Task: estimate the r²SCAN result for a (11-20) film of AsP (about 9 Å thick, with Sb for the outermost As) (remark: doubtful: the cells may differ in a second way, such as a distortion that only some of them made, so their differences needn't come from the stated change).
Answer: density of states within about 0.2 eV of the Fermi energy 0.102 states/eV per atom